First-principles data

HSE06 predicts that Ni5Al3 (Cmmm) (r2SCAN structure, axes c < a < b) has a mean Fermi velocity of 6.02 ×10⁵ m/s. PBEsol gives hexagonal ScPdSn (P-62c, no. 190) (r2SCAN structure) a mean Fermi velocity of 2.97 ×10⁵ m/s. HSE06 predicts that tetragonal BaPdSi₃ (I4mm, no. 107) (r2SCAN structure) has a mean Fermi velocity of 8.78 ×10⁵ m/s. LAK gives orthorhombic Y₂Rh₃Sn₅ (Cmc2₁, no. 36) (r2SCAN structure, axes a < c < b) a mean Fermi velocity of 4.95 ×10⁵ m/s. r2SCAN gives cubic Pt₃O₄ (Pm-3n, no. 223) (r2SCAN structure) a mean Fermi velocity of 3.83 ×10⁵ m/s. r2SCAN with spin–orbit coupling predicts that W2N (I41/amd) (r2SCAN structure) (remark: the lattice has imaginary phonons at 295 K in one or more functionals) has a mean Fermi velocity of 5.05 ×10⁵ m/s. r2SCAN predicts that tetragonal SrCu₂Sb₂ (P4/nmm, no. 129) (r2SCAN structure) has a mean Fermi velocity of 8.72 ×10⁵ m/s. HSE06 predicts that chalcopyrite TlCuSe₂ (r2SCAN structure) (remark: its Fermi surface is small, so slight doping could change this greatly; it has a gap, or nearly one, in some functional, so may be no metal) has a mean Fermi velocity of 5.00 ×10⁵ m/s. r2SCAN predicts that tetragonal Ca₅Au₃ (I4/mcm, no. 140) (r2SCAN structure) has a mean Fermi velocity of 4.35 ×10⁵ m/s. HSE06 predicts that cubic LiPtGa₂ (Fm-3m, no. 225) (r2SCAN structure) has a mean Fermi velocity of 13.2 ×10⁵ m/s. HSE06 predicts that tetragonal Ta₅As₄ (I4/m, no. 87) (r2SCAN structure) has a mean Fermi velocity of 4.96 ×10⁵ m/s. HSE06 gives LaPd2Sb2 (P4/nmm) (r2SCAN structure) a mean Fermi velocity of 7.81 ×10⁵ m/s. LAK predicts that hexagonal CaZnSn (P6₃mc, no. 186) (r2SCAN structure) has a mean Fermi velocity of 5.96 ×10⁵ m/s. LAK gives hexagonal ZrRhSn (P-62m, no. 189) (r2SCAN structure) a mean Fermi velocity of 5.20 ×10⁵ m/s. r2SCAN with spin–orbit coupling predicts that Chevrel-phase AgMo₆S₈ (r2SCAN structure) has a mean Fermi velocity of 2.07 ×10⁵ m/s. r2SCAN with spin–orbit coupling predicts that tetragonal Ta₅GeB₂ (I4/mcm, no. 140) (r2SCAN structure) has a mean Fermi velocity of 4.55 ×10⁵ m/s. r2SCAN predicts that hexagonal LaNiP (P6₃/mmc, no. 194) (r2SCAN structure) has a mean Fermi velocity of 3.14 ×10⁵ m/s. PBEsol gives NbIrSi (Pnma) (r2SCAN structure, axes b < a < c) a mean Fermi velocity of 3.12 ×10⁵ m/s. r2SCAN with spin–orbit coupling gives tetragonal La₂Rh₂Cd (P4/mbm, no. 127) (r2SCAN structure) a mean Fermi velocity of 3.34 ×10⁵ m/s. r2SCAN gives MoSi2-type Hf₂Cu (r2SCAN structure) a mean Fermi velocity of 4.74 ×10⁵ m/s. LAK gives orthorhombic Ba₇Al₄Ge₉ (Fmm2, no. 42) (r2SCAN structure, axes c < a < b) a mean Fermi velocity of 2.96 ×10⁵ m/s. LAK predicts that NiAs-type CuSn (P63/mmc) (r2SCAN structure) has a mean Fermi velocity of 12.9 ×10⁵ m/s. HSE06 gives tetragonal SrAu₂Si₂ (I4/mmm, no. 139) (r2SCAN structure) a mean Fermi velocity of 10.4 ×10⁵ m/s. r2SCAN gives Nb7Ru6B8 (P6/m) (r2SCAN structure) a mean Fermi velocity of 2.94 ×10⁵ m/s. HSE06 predicts that tetragonal Pt₈In₂As (P4/mmm, no. 123) (r2SCAN structure) has a mean Fermi velocity of 5.41 ×10⁵ m/s. PBEsol predicts that Lu2Ni12P7 (P-6) (r2SCAN structure) has a mean Fermi velocity of 1.93 ×10⁵ m/s. PBEsol gives rhombohedral HgTaS₂ (R-3m, no. 166) (r2SCAN structure) (remark: without dispersion, so weakly bound layers or chains may lie too far apart; the lattice has imaginary phonons at 295 K in one or more functionals) a mean Fermi velocity of 5.65 ×10⁵ m/s. r2SCAN gives L10 NbIr (r2SCAN structure) (remark: the lattice has imaginary phonons at 295 K in one or more functionals) a mean Fermi velocity of 7.50 ×10⁵ m/s. LAK predicts that tetragonal YPd₂O₄ (I4₁/a, no. 88) (r2SCAN structure) has a mean Fermi velocity of 4.40 ×10⁵ m/s. r2SCAN gives tetragonal Mg₂Ga₅ (I4/mmm, no. 139) (r2SCAN structure) a mean Fermi velocity of 9.63 ×10⁵ m/s. LAK gives YPd5Al2 (I4/mmm) (r2SCAN structure) a mean Fermi velocity of 7.07 ×10⁵ m/s. PBEsol predicts that L10 PdCd (r2SCAN structure) has a mean Fermi velocity of 11.7 ×10⁵ m/s.